According to DFT (PBEsol), a (100)-oriented SrPdAuSn₂ surface (P4/nmm, No. 129) (t_film = 7.0 Å) has a surface energy of 0.85 J/m².
At the DFT (PBEsol) level, the (001) surface of TaRh (Pmma) (9.6 Å film) shows a surface energy of 2.63 J/m².
According to BLYP, a (100)-oriented YbCuAs₂ surface (P4/nmm, No. 129) (t_film = 3.9 Å) (remark: doubtful: it includes the strain energy of another functional's geometry) has a surface energy of 0.65 J/m².
According to DFT (r2SCAN), a (010)-oriented Au₃GaSn surface (P2₁/m, No. 11) (t_film = 6.3 Å) has a surface energy of 0.73 J/m².